Calculated properties

compound	symmetry	case	theory	remark	result
InP	F-43m	interstitial He at the coherent twin boundary on (111), a rotation twin, charge 0, relative to its lowest site in the bulk	HSE06 on r2SCAN geometries (VASP)	not checked against measurements	relative energy of the site coordinated by 3 In and 3 P atoms, 0.1 Å from the fault centre towards the anion-terminated face -0.190 eV
silver (Ag)	Fm-3m, no. 225	Sn on Ag's site at the coherent twin boundary on (111), bulk site taken as the zero of energy	RPBE on rescaled r2SCAN geometries (VASP)	not checked against measurements	site energy ΔE in a hexagonal (ABA) stacking environment, 0.0 Å from the central plane of the planar defect -0.018 eV; E_site at d = 2.4 Å from the fault center (cubic layer) -0.004 eV